Computed values

ALD surface step MoCl₄* + B* → MoCl₃* + BCl* on Mo(110) with 23.2 nm⁻² of preadsorbed B, supercell area of 1.12 nm² / r2SCAN+rVV10//rev-vdW-DF2 (remark: the same calculation in rev-vdW-DF2 missed its lab check on clean surfaces' barriers; the barrier may be too high, as the path starts above the reactants' lowest state) / transition-state destabilization relative to the clean surface, both energies referenced to the gas (positive = less stable) 1.48 eV
reaction Ru(chd)(CO)3* + O* → Ru(CO)3* + cyclo[CH(O)CH2CH2CHCHCH]* on Ru(0001) precovered with 5.0 O per nm², 1.59 nm² cell, chd: 1,3-cyclohexadiene / optB88-vdW//rev-vdW-DF2 (remark: the same calculation in rev-vdW-DF2 missed its lab check on clean surfaces' barriers; the layer rearranges into a higher form than its reference, and a lower one may exist; only an estimate, as no saddle converged; the clean surface's cell may differ in width; the clean surface's value is doubtful) / transition-state destabilization relative to the clean surface, both energies referenced to the gas (positive = less stable) 1.60 eV